Computed values

low-density amorphous structure of InGaZnO₄ at 4.75 grams per cubic centimetre, H atom (of a hydroxyl; nearest O at 0.992 and 1.80 Å; its O has Ga at 1.92 Å (which has 4 O), In at 2.21 Å (5 O)) at interstitial H (charge -1; as a hydroxyl; nearest metals Ga at 2.5 Å, Zn at 2.7 Å, In at 2.8 Å, In at 3.1 Å and In at 3.1 Å) | HSE06 on r²SCAN geometries (remark: such values missed their lab check, which had only other elements; a learned potential made the glass; metals trap two of the electrons, and in HSE06 such forms are almost never as stable as charge +1; includes a lasting rearrangement of the glass) | C_Q(²H) 0.216 MHz | quadrupole asymmetry parameter η 0.09